Within HSE06, interstitial H in amorphous In-Ga-Mg-O with an In:Ga:Mg atomic ratio of 1:1:1 (model 2 (154 atoms/cell), Fermi level at E_C, reservoir ½H2) (remark: a learned potential made the glass; the activation energy is too high, to judge by measurements on In-Ga-Zn oxides) is found to have a ΔE_f(min) + ΔE_m(long-range) for charge state +1 of 0.61 eV.

Within HSE06, interstitial H in amorphous In-Ga-Zn oxide (In:Ga:Zn = 1:1:4) (mean over samples, Fermi level at the conduction band minimum, against ½H2) (remark: a learned potential made the glass; the activation energy is too high, to judge by measurements) is found to have a ΔE_f(min) + ΔE_m(long-range) for charge state +1 of 0.23 eV.

H_i in a-SnO2 (model 1 (156 atoms/cell), Fermi level at E_C, reservoir ½H2) was studied in DD-PBE0 (remark: a learned potential made the glass; the activation energy is too high, to judge by measurements on In-Ga-Zn oxides), where its ΔE_f(min) + ΔE_m(long-range) for charge state +1 equals -0.11 eV.

a-In-Ga-O (In:Ga = 1:2) containing an H_i defect (averaged over samples, E_F at the CBM, relative to ½H2) was studied in HSE06 (relaxed in HSE06) (remark: a learned potential made the glass; the activation energy is too high, to judge by measurements), where its ΔE_f(min) + ΔE_m(long-range) for charge state +1 equals 0.52 eV.

Within HISS, a-Ga-Zn-O (Ga:Zn = 1:2) containing an H_i defect (model 5 (156 atoms/cell), Fermi level at E_C, reservoir ½H2) (remark: a learned potential made the glass; the activation energy is too high, to judge by measurements) is found to have a ΔE_f(min) + ΔE_m(long-range) for charge state +1 of 1.17 eV.

interstitial H in amorphous InGaZnO4 of low density (4.75 g/cm³) (168-atom sample no. 7, Fermi level at the conduction band minimum, against ½H2) was studied in HSE06 (relaxed in HSE06) (remark: a learned potential made the glass; the activation energy is too high, to judge by measurements), where its ΔE_f(min) + ΔE_m(long-range) for charge state +1 equals 0.38 eV.

Within HSE06, interstitial H in amorphous In-Zn oxide (In:Zn = 5:1) (174-atom sample no. 7, Fermi level at the conduction band minimum, against ½H2) (remark: a learned potential made the glass; the activation energy is too high, to judge by measurements) is found to have a ΔE_f(min) + ΔE_m(long-range) for charge state +1 of -0.35 eV.